Calculations on a (100)-oriented tetragonal LaTeF surface in P4/nmm (10.6-Å-thick slab) with HSE06 yield a theoretical energy band gap of 2.03 eV.
With r²SCAN, we obtain for hexagonal Y3Ag3PbSi2 in P-6 a theoretical energy band gap of 0.00 eV.